Calculated properties

Crystal, Symmetry, System, Functional, Remark, Result
RuAl(110) (clean surface), -, "N atom (bonded to H and 2 Si) of intact adsorbed SiMe3(NHSiMe3), coverage 1.00 per nm²", r2SCAN ΔSCF on r2SCAN+rVV10 geometries, "its lab check passed, but had no case like this; at best metastable, as a reacted form is lower", Fermi-referenced N 1s XPS binding energy calibrated to a single measured peak 397.78 eV
amorphous InGaZnO₄ cooled from the melt at 270 K/ps, -, "O atom (bonded to 2 Ga and 2 Zn at 1.89 to 2.15 Å), defect-free, quenched sample 7", HSE06 on r2SCAN geometries, such values missed their lab check; a learned potential made the glass, nuclear quadrupole coupling constant C_Q of ¹⁷O -2.57 MHz
C₂H₂_ad → 2 CH_ad on Co/Si-terminated CoSi(100), -, -, r2SCAN+rVV10//rev-vdW-DF2, not checked against measurements; the slab's lower magnetic state isn't used, ΔrE for separately adsorbed species -0.16 eV
amorphous Si3N4 with 4.3 NH2 and 4.3 NH per nm², -, "Mo(CO)6 adsorbed on a full inhibitor layer of butanal (bound by butanal → C4H8O*; 0.9 per nm²), 1.16 nm² cell", HSE06-D3(BJ)//r2SCAN+rVV10, not checked against measurements; one patch of a glass that a learned potential made; the slab has a lower form, "energy of molecular adsorption, with negative values meaning bound -0.69 eV"
CH₃CH(CH₃)N* → CH₃C(CH₃)N* + H* on Ni/Si-terminated NiSi(111), -, -, rev-vdW-DF2, this method missed its lab check, reaction barrier measured from the adsorbed reactant 0.49 eV
an isolated pair of neutral Ti and Sn atoms, -, "lowest electronic state found, classical scattering by the repulsive part of the potential, by centre-of-mass energy", scalar-relativistic MP2, "not checked against measurements; less sure, as one determinant describes the pair poorly", σm at 100 eV 4.60 Å²; σm at 300 eV 2.75 Å²; σm at 1000 eV 1.43 Å²; σm at 3000 eV 0.735 Å²
amorphous In-Ga-Zn oxide (In:Ga:Zn = 3:1:1), -, "O atom (bonded to 3 In at 2.12 to 2.15 Å), defect-free, quenched sample 3", r²SCAN, such values missed their lab check; a learned potential made the glass, nuclear quadrupole coupling constant C_Q of ¹⁷O 4.65 MHz; quadrupolar asymmetry 0.31
Rh(111) whose terrace holds 1.0 Br atoms per nm², -, "etch step *Rh + *Br → RhBr(g) (the Rh is an adatom, and takes Br from the terrace), 0.99 nm² cell", r2SCAN+rVV10, r2SCAN+rVV10's magnetism here may be an artefact, "ZPE correction to Ea, referenced to the start of the path -0.01 eV"
bare Mo(110), -, "F atom (bonded to Si, and to Mo of the surface; one of 3 alike) of intact adsorbed SiF4, coverage 0.89 per nm²", RPBE ΔSCF on r2SCAN+rVV10 geometries, "not checked against measurements; at best metastable, as a reacted form is lower", F 1s core-level shift (CLS) from F bound to Si in gas-phase SiF₄ after conversion to the vacuum scale by adding the adsorbate-free surface's work function -4.79 eV
GaN(0001) with H background coverage around the reaction site, -, "reaction NH3(g) + CH3* → NH2* + CH4(g) (exchange with a surface group; the molecule's H atom bonds to the surface group's C atom, and the rest of the molecule stays on the surface) at a surface Sc atom next to Ga, H on three top atoms in four, a neighbouring Ga bears H, 1.05 nm² cell", r2SCAN+rVV10, not checked against measurements, activation barrier relative to the adsorbed state 0.38 eV; apparent activation energy (TS relative to the separated reactants) -1.66 eV; reverse barrier from the adsorbed products 0.96 eV
the reaction N2H4* → NH2NH* + H* on Ru(10-15), -, -, harmonic transition-state theory on r2SCAN+rVV10//rev-vdW-DF2, the same calculation in rev-vdW-DF2 missed its lab check on barriers, "log₁₀ of the forward rate constant kf (s⁻¹) at 200 °C 7.3; log₁₀ of the forward rate constant kf (s⁻¹) at 300 °C 8.3; log₁₀ of the forward rate constant kf (s⁻¹) at 400 °C 9.1; log10(k_rev/s⁻¹) at 300 °C, per site at unit coverages 2.3; log10 of the probability of reaction per surface impingement from the gas at 300 °C 0.0"
cubic Pt, Fm3̄m, "suspended (111)-oriented film, 0.68 nm in thickness,, 3 atomic layers", GGA-PBEsol, -, DOS at EF 2.32 states/(eV atom)
the reaction Al(CH3)2Cl2* → Al(CH3)2Cl* + Cl* on Al-terminated θ-CuAl2(001), -, -, rev-vdW-DF2, -, d(Al–Cl) at the transition state for the bond being cleaved 3.73 Å; magnitude of the TS imaginary frequency with the slab atoms held fixed 43 cm^-1; Bader charge on the adsorbate in the transition state (net) -1.21 e; change in forward activation energy on including zero-point energy -0.01 eV
gas-phase ion-pair formation e⁻ + AlMe2(OMe) → AlMe2⁺ + OCH3⁻ + e⁻, -, -, ωB97M-V//ωB97X-D3(BJ), not checked against measurements, thermochemical reaction threshold ΔE(0 K) 9.57 eV
single N atom inserted into amorphous W₂N, -, "in one cell, at the most stable site, with nearby atoms W 2.02, W 2.08, W 2.09, W 2.09 Å away", r²SCAN, a learned potential made the glass, Bader effective charge of N -1.42 e; approximate partial molar volume of nitrogen (per atom) 1.5 Å³; largest displacement magnitude among host atoms (on N) 1.36 Å
the reaction C2H6* → 2 CH3* on Si-terminated TiSi(210) (axes b < c < a), -, -, rev-vdW-DF2, -, d(C–C) at the saddle point for the bond being cleaved 2.02 Å; magnitude of the TS imaginary frequency with the slab atoms held fixed 405 cm^-1; Bader charge on the adsorbate in the transition state (net) -0.49 e; change in forward activation energy on including zero-point energy -0.15 eV
a-GaZnO (Ga:Zn = 1:5), -, "O atom (bonded to 1 Ga and 2 Zn; 3.18 Å from the defect) at an O vacancy (charge 0; the missing O was bonded to 1 Ga and 3 Zn; nearest metals Zn at 1.3 Å, Zn at 1.6 Å, Zn at 1.8 Å, Ga at 2.3 Å and Zn at 3.3 Å)", LAK on r2SCAN geometries, such values missed their lab check; a learned potential made the glass, nuclear quadrupole coupling constant C_Q of ¹⁷O 5.14 MHz
"SiI₂CH₂CHCH₂ on the silicon-terminated PtSi(011) surface, Miller index referred to axes b < a < c", -, -, rev-vdW-DF2, this method missed its lab check, formation energy w.r.t. CH₄(g) + SiH₄(g) + HI(g) + H₂(g) -1.07 eV
zinc-blende SiC, -, "Mo replacing C, charge +2, Mo relaxed off the site, no free-carrier scattering, 1e20 defects/cm³", HSE06 (partly with r2SCAN force constants) + T-matrix and Boltzmann transport, "the same calculation in r2SCAN missed its lab check on dopants that give free carriers; the defect's scattering is probably a little low; may not be converged in the phonon mesh; from a small supercell, whose images affect the defect strongly", 300 K lattice thermal conductivity with phonon MFPs boundary-limited to 20 nm 26.6 W/m·K; 300 K lattice thermal conductivity with phonon MFPs boundary-limited to 100 nm 50.2 W/m·K; 300 K lattice thermal conductivity with phonon MFPs boundary-limited to 1000 nm 72.2 W/m·K
gas-phase reaction RhCp(C4H6) → RhCp + butadiene, -, C4H6: butadiene, a collision-limit estimate on ωB97M-V//PBE0-D3(BJ), "not checked against measurements; unsure, as CCSD(T) disagrees", "maximum possible log10 k∞ at 200 °C, k∞ in s⁻¹ -13.3; maximum possible log10 k∞ at 300 °C, k∞ in s⁻¹ -7.4; maximum possible log10 k∞ at 400 °C, k∞ in s⁻¹ -3.3"
amorphous In-Ga-Zn oxide (In:Ga:Zn = 2:1:2), -, "Ga atom (bonded to 4 O; 3.78 Å from the defect) at an O vacancy holding two H (charge 0; as two H on metals; the missing O was bonded to 2 In, 1 Ga and 1 Zn; nearest metals Zn at 1.9 Å, In at 2.2 Å, Ga at 2.3 Å, In at 2.6 Å and Zn at 3.1 Å)", r²SCAN, "such values missed their lab check; a learned potential made the glass; includes a lasting rearrangement of the glass; the sign means little, as η is near 1", ⁷¹Ga quadrupolar coupling constant C_Q 9.6 MHz; quadrupolar asymmetry 0.93
abstraction reaction SiBr₄ + H → SiBr₃ + HBr in the gas phase, -, -, PW6B95-D3(BJ)//ωB97X-D3(BJ), -, ΔH_rxn at 298 K -1.1 kJ mol⁻¹
gaseous MoMeF4, -, name: tetrafluoro(methyl)molybdenum, B2GP-PLYP-D3(BJ)//ωB97X-D3(BJ), not checked against measurements; a ground state's spin is unsure, IE_ad 9.24 eV
a-InGaO (In:Ga = 2:1), -, "O atom (bonded to 2 In and 1 Ga; 3.71 Å from the defect) at an O vacancy holding one H (charge +1; as H on metal; the missing O was bonded to 3 In and 1 Ga; nearest metals In at 2.1 Å, Ga at 2.1 Å, In at 2.4 Å, In at 2.6 Å and In at 3.3 Å)", LAK on r2SCAN geometries, such values missed their lab check; a learned potential made the glass, nuclear quadrupole coupling constant C_Q of ¹⁷O 4.73 MHz
gaseous Hf(OMe)4(PH3), -, name: tetramethoxo(phosphine)hafnium, ωB97M-V//ωB97X-D3(BJ), -, contribution of oxygen 2p atomic orbitals to the molecular orbital that loses an electron on vertical ionization 60 %; contribution of phosphorus 3p atomic orbitals to the molecular orbital that loses an electron on vertical ionization 18 %; contribution of hydrogen 1s atomic orbitals to the molecular orbital that loses an electron on vertical ionization 12 %; contribution of phosphorus 3s atomic orbitals to the molecular orbital that loses an electron on vertical ionization 5 %; root-mean-square orbital radius r_rms of the electron removed by vertical ionization 2.5 Å
the gas-phase dissociative ionization e⁻ + WF5(OtBu) → WF4(OtBu)⁺ (as loosely held pieces) + F + 2 e⁻, -, -, r2SCAN-D4//ωB97X-D3(BJ), not checked against measurements, thermochemical reaction threshold ΔE(0 K) 12.09 eV
parallel bilayer of MoSe2 on WSe2 midway between AbA BcB and AbA CaC stacking, -, "sites lettered from the bottom, anions in capitals, strained to a common lattice, doped by two symmetric gates, carriers at 300 K, atoms held fixed", r2SCAN+rVV10, not checked against measurements, relative electronic free energy at an electron concentration of 3×10¹³ cm⁻² (AbA BcB stacking as reference) 14.72 meV per unit cell
"TiO₂ (anatase, 8 f.u. cell, 6 Hf in place of Ti)", -, "one quasi-random cell, stress-free, space group C2/m, the ideal anatase cell's axes a ≤ b, single domain at 0 K and fixed strain", r2SCAN+rVV10 with PBEsol's Born charges and ε∞, this method missed its lab check, mean zero-frequency dielectric permittivity ε(0) 18.7; zero-frequency relative permittivity along a 21.3; zero-frequency dielectric constant for E ∥ b 20.5; static dielectric tensor component εcc 14.4
"Co (0001), bare", -, "reaction Hf(NMe2)4 → Hf(NMe2)3* + NMe2* (Hf(NMe2)4 = tetrakis(dimethylamido)hafnium) at a full inhibitor layer of ethanol (bound by EtOH → C2H5O* + ½ H2; 5.4 per nm²), less one molecule per cell,, 1.47 nm² cell", r2SCAN+rVV10, an unconfirmed saddle; the reference layer relaxed to a lower form, "qB(reacting Co, TS) from Bader charge analysis 0.22 e; qB(reacting Hf, TS) from Bader charge analysis 2.34 e; qB(reacting N, TS) from Bader charge analysis -1.12 e"
anatase-phase TiO₂ with 4 Y substituted for Ti and 2 O atoms removed in a cell of 8 formula units, -, "lowest arrangement found, stress-free, space group C2/c", DD-PBE0 on r2SCAN+rVV10 geometries, not checked against measurements; the anatase cell is probably only metastable; the anatase cell is partly reconstructed, calculated band-gap energy 6.39 eV
polar orthorhombic ZrO₂, -, Rh replacing Zr, DD-RSH-CAM, less sure for a partly filled d or f shell, ε(2+/1+) − Ev 1.09 eV; Ec − ε(2+/1+) 5.38 eV; ε(1+/0) − Ev 1.70 eV; Ec − ε(1+/0) 4.77 eV; ε(0/1-) − Ev 2.33 eV; Ec − ε(0/1-) 4.13 eV
"missing O atom with 2 H atoms added, near the boundary of amorphous HfO₂ on amorphous SiO₂", -, 0.3 Å into the amorphous HfO2 from interface 1, r²SCAN, one site in one model; a lower structure may be missing; not checked against measurements, "passivation energy gain relative to 2 free H atoms (positive = bound), for charge +2 both with and without the added atoms 4.68 eV; E_bind(2 H) referenced to free atoms, positive for binding, at EF = midgap of a-HfO₂ 5.00 eV"